DFT results

Cd$_{2}$ScIn$_{3}$O$_{8}$ [R-3m] by HSE06 hybrid DFT (remark: doubtful: it includes the strain energy of another functional's geometry) -> energy of mixing from CdIn2O4 and CdSc2O4 in the Fd-3m structure 15.69 meV/atom
Cd$_{2}$Sc$_{3}$InO$_{8}$ [R-3m] by WC (remark: doubtful: it includes the strain energy of another functional's geometry) -> energy of mixing from CdIn2O4 and CdSc2O4 in the Fd-3m structure 19.76 meV/atom